Ag3BaGa [I4mm]; PET-OMAD-S (machine-learned potential); formation energy -0.2 eV/atom
GaAlNAs [Pmn21]; GGA-PBEsol (remark: without LO-TO splitting); top zone-centre optical mode 641 cm^-1
BiCuSn [F-43m]; DFT-LDA (remark: without LO-TO splitting); top zone-centre optical mode 112 cm^-1
La4Na2OS11Ta2 [P1]; GGA-PBEsol; maximum phonon frequency at Γ (simulation cell) 632.0 cm^-1; ΔE_mix vs. P21/c NaLa2TaO6 and P21/c NaLa2TaS6 16.18 meV per atom; hole conductivity effective mass (directional harmonic mean) 0.724 mₑ